Simulation summary

## GeSi<sub>2</sub> [Cm], at 4 GPa
AM05 results
hole mass (harmonic mean over directions): 0.203 m_e

## Sc<sub>2</sub>GaAlO<sub>6</sub> [P-6m2]
SCAN results
hole mass (harmonic mean over directions): 1.181 m_e

## W<sub>3</sub>MoSe<sub>6</sub>Te<sub>2</sub> [Pmm2], -2% uniaxial strain along [001]
PBE+D3(BJ) results
remark: doubtful
hole mass (harmonic mean over directions): 0.657 m_e

## Bi<sub>3</sub>SbTe<sub>6</sub>, ultrathin sheet
DFT-PBEsol results
remark: doubtful
hole mass (harmonic mean over directions): 0.438 m_e

## HfSn<sub>2</sub>SiO<sub>8</sub> [Cmmm], +1.5% biaxial strain in the (001) plane
DFT-PBE results
hole mass (harmonic mean over directions): 1.988 m_e
energy relative to the unstrained cell: 4.952 meV/atom
mean in-plane stress, positive in tension: 4.476 GPa

## Al<sub>3</sub>V<sub>3</sub>N<sub>8</sub> [Pm]
DFT-PBEsol results
hole mass (harmonic mean over directions): 2.655 m_e

## NaCaI3 [Pnma]
revPBE results
hole mass (harmonic mean over directions): 1.143 m_e

## ZrGeSiO<sub>6</sub> [P2]
DFT (r2SCAN) results
remark: doubtful
hole mass (harmonic mean over directions): 2.633 m_e

## Sn<sub>2</sub>Ge<sub>2</sub>SeTe<sub>3</sub> [Cm], +0.75% uniaxial strain along [001]
DFT (r2SCAN) results
hole mass (harmonic mean over directions): 0.265 m_e

## AlB3N4 [Imm2]
PBEsol+D3(BJ) results
remark: doubtful
hole mass (harmonic mean over directions): 1.130 m_e

## AlN [P63/mmc]
r²SCAN+rVV10 results
hole mass (harmonic mean over directions): 1.957 m_e

## CdZnS2 [Cm], +5.4% shear strain between [100] and [010]
DFT-PBE results
hole mass (harmonic mean over directions): 0.403 m_e

## YSc<sub>3</sub>Ga<sub>2</sub>N<sub>6</sub> [P3m1]
DFT-PBEsol results
remark: doubtful: the gap is so narrow that the bands may be inverted
hole mass (harmonic mean over directions): 0.500 m_e

## SbTiNbO<sub>6</sub> [P-1], +1% biaxial strain in the (001) plane, other dimensions held
DFT-PBEsol results
hole mass (harmonic mean over directions): 0.938 m_e
energy relative to the unstrained cell: 1.621 meV/atom
mean in-plane stress, positive in tension: 2.550 GPa

## InAlO3 [I4/mcm]
DFT-PBE results
remark: doubtful
hole mass (harmonic mean over directions): 2.358 m_e

## ordered Hf<sub>0.25</sub>Ti<sub>0.75</sub>O<sub>2</sub> [C2/m], -3% uniaxial strain along [010]
DFT-PBEsol results
hole mass (harmonic mean over directions): 5.234 m_e
energy relative to the unstrained cell: 12.69 meV/atom
uniaxial stress, positive in tension: -12.51 GPa

## Pb<sub>2</sub>ZrSnO<sub>6</sub> [P4/mmm]
DFT-PBE results
remark: doubtful
hole mass (harmonic mean over directions): 1.587 m_e

## ordered Sc<sub>0.5</sub>In<sub>0.5</sub>N [P4/mmm]
WC+SOC results
remark: doubtful
hole mass (harmonic mean over directions): 0.530 m_e

## InScO3 [R32], +0.75% shear strain between [1-100] and [0001]
DFT-PBEsol results
remark: doubtful
hole mass (harmonic mean over directions): 1.374 m_e

## HgCdC<sub>2</sub>O<sub>6</sub> [R-3], +4.5% biaxial strain in the (0001) plane
DFT-PBE results
hole mass (harmonic mean over directions): 1.827 m_e
mean in-plane stress, positive in tension: 5.820 GPa

## ZrSnSSe<sub>3</sub> [P3m1], -2.4% biaxial strain in the (0001) plane
r²SCAN+D3(BJ) results
hole mass (harmonic mean over directions): 0.493 m_e
energy relative to the unstrained cell: 14.11 meV/atom
mean in-plane stress, positive in tension: -3.843 GPa

## SnGe3Si2N8 [Pm], +3% shear strain between [001] and [010]
PBE+D3 results
remark: doubtful
hole mass (harmonic mean over directions): 1.480 m_e

## Cs<sub>2</sub>AgGaCl<sub>6</sub> [P-3m1], +0.8% uniaxial strain along [0001]
PW91 results
remark: doubtful
hole mass (harmonic mean over directions): 4.664 m_e

## 21R-silicon carbide, +3% uniaxial strain along [1-100]
DFT-PBE results
hole mass (harmonic mean over directions): 0.575 m_e
experiment: SiC (6H, P63mc): hole mass = 1 m_e (p-type, Hall measurements)

## SnPbI<sub>4</sub> [P2/m]
DFT (r2SCAN) results
hole mass (harmonic mean over directions): 0.812 m_e

## ordered Hf<sub>0.75</sub>Ti<sub>0.25</sub>Se<sub>2</sub>, ultrathin sheet
GLLB-SC results
hole mass (harmonic mean over directions): 0.195 m_e

## NaPdPSe4 [I4/mcm], biaxial ε_∥ = -1%, (100) plane
DFT-PBEsol results
hole mass (harmonic mean over directions): 1.044 m_e
energy relative to the unstrained cell: 1.192 meV/atom
mean in-plane stress, positive in tension: -0.660 GPa

## Ga<sub>3</sub>PAs<sub>2</sub> [P3m1]
PBE+D3 results
hole mass (harmonic mean over directions): 0.092 m_e

## Pb2CdWO6 [Imm2]
LAK results
remark: doubtful
hole mass (harmonic mean over directions): 1.727 m_e

## HfTiO4 [I-4m2], +1.5% shear strain between [110] and [001]
DFT-PBEsol results
remark: doubtful
hole mass (harmonic mean over directions): 2.542 m_e

## Al2PAs [P213]
revPBE+D3(BJ) results
hole mass (harmonic mean over directions): 0.216 m_e

## HfZr3O8 [P-4m2]
DFT (LDA) results
remark: doubtful
hole mass (harmonic mean over directions): 1.215 m_e